{"compound": "extra N atom at an interstitial site in an m-HfO2(010) stack between TiN(001) electrodes, O-enriched by 3.7 per nm²", "system": "1.7 Å from the electrode's outer plane at interface 1, 9.4×10¹³ per cm²", "method": "LAK", "remark": "one site in one model; not checked against measurements", "formation energy at the metal gate Fermi level, chemical potential from N2 molecules [eV]": 1.45}
{"compound": "H_i in an m-ZrO2(010) stack with TiN(001) electrodes on both sides", "system": "9.2 Å from the electrode's outer plane at interface 2, in the monoclinic ZrO2, 9.2×10¹³ per cm²", "method": "DFT-HSE06", "remark": "one site in one model; the defect moves or rebonds away from this site; includes a wider rearrangement of the stack; far spins add noise; only one void was searched; not checked against measurements", "formation energy at the metal gate Fermi level, chemical potential from H2 molecules [eV]": -0.17}